HSE gives nitrogen on the silicon site in beta-silicon nitride (spin-1/2 center with charge +2, near-Cs symmetry) a sum of N atomic spin populations of 0.98 electrons and a sum of Si atomic spin populations of 0.02 electrons.
HSE predicts that a zinc-on-silicon substitution in sinoite (disilicon dinitride oxide) (0 charge state, S = 1, near-C1 symmetry) has a sum of N atomic spin populations of 1.84 electrons, a sum of O atomic spin populations of 0.11 electrons, a sum of Si atomic spin populations of 0.01 electrons and a sum of Zn atomic spin populations of 0.04 electrons.